We ran ωB97X-D3(BJ) on the reactant complex of the gas-phase reaction MoO2Br2 + C6H5OH → MoO(OC6H5)(OH)Br2 (singlet; second reactant: a molecular model of a phenolic hydroxyl; surface modeled: an oxidised carbon mask, or a resist) and found that its interatomic distance R(H-O) for the bond cleaved during the reaction is 0.97 Å, its Mayer bond order (MBO) of the H–O bond cleaved during the reaction is 0.93, its d(Mo–O) for the bond formed by the reaction is 2.59 Å, its Mo-O Mayer bond order (bond formed by the reaction) is 0.17, its d(H–O) for the bond formed by the reaction is 2.46 Å and its H-O Mayer bond order (bond formed by the reaction) is 0.00.

When the transition structure for the gas-phase conversion of Si(OCH3)3(CH2CH2CH3) and C6H5OH into Si(OCH3)2(OC6H5)(CH2CH2CH3) and CH3OH (singlet path; second reactant: a molecular model of a phenolic hydroxyl; surface modeled: an oxidised carbon mask, or a resist) is calculated with ωB97X-D3(BJ), the interatomic distance R(H-O) of the incipient bond is 1.05 Å and the MBO(H···O) for the bond being formed is 0.70.